Simulation summary

| crystal | space group | system | theory | remark | result |
|---|---|---|---|---|---|
| ZnSc₄ | I4/mmm | - | DFT-r2SCAN | - | V/N 22.6 Å³ per atom |
| Pd₂Ca₃ | R3̄ | Pd_Ca× center (10-fold site), Ca-rich environment, 30 atoms per supercell | DFT-PBEsol | - | defect formation enthalpy ΔHf 2.43 eV |
| CaAg3In | I4mm | (100) surface, 4.1 Å film | PET-OMAD-S (machine-learned potential) | - | surface energy 0.79 J m⁻² |
| AlAsO₄ | Cmmm | - | DFT-PBEsol | - | electron band mass 0.30 m_e |
| Ni₄Ti | I4/m | - | DFT-r2SCAN | - | density of electronic states g(E) within roughly 0.4 eV on either side of the Fermi level 1.203 states/eV per atom; polycrystalline shear modulus in the Voigt-Reuss-Hill approximation 73.10 GPa; isotropic Young's modulus in the Voigt–Reuss–Hill (VRH) scheme 196.6 GPa; c11 296.6 GPa; c12 151.9 GPa; c13 182.8 GPa |
| SnHgSe(112̄0) surface | P3m1 | slab thickness = 10.3 Å | rSCAN | - | ionisation energy 4.87 eV |
| Ga₃In₄P₆As | Imm2 | V_P× center (site 3 of 6), 28 atoms per supercell, pure elements as reference | r²SCAN+D3(BJ) | - | defect formation enthalpy ΔHf 2.72 eV |
| Cu3GaAl2Se6 | C2 | P substituting for Se (site 4 of 6), 1 in 12 | DFT-r2SCAN | - | lattice constant a 7.888 Å; lattice parameter b 11.02 Å; c 12.49 Å; average of the 4 shortest interatomic distances from the doping site 2.266 Å; per-atom volume change ΔV/V0 -0.898 % |
| Cd₅Se₄Te | I4̄ | - | r²SCAN+D3(BJ) | - | electron band mass 0.09 m_e |
| Pb₇Se₅Te₂ | C2/m | V_Pb× center (site 4 of 4), 42 atoms per supercell, pure elements as reference | DFT-HSE06 | doubtful: it includes the strain energy of another functional's geometry | defect formation enthalpy ΔHf 2.44 eV |
| Pd₉Sc₂Te | P4/mmm | Pt_Pd center (site 4 of 4), doped with 11.1% platinum | DFT-r2SCAN | - | density of electronic states g(E) within roughly 0.4 eV on either side of the Fermi level 0.598 states/eV per atom |
| Bi₃As₅Se₁₂ | Pm | - | DFT-PBEsol | - | V/N 25.8 Å³ per atom |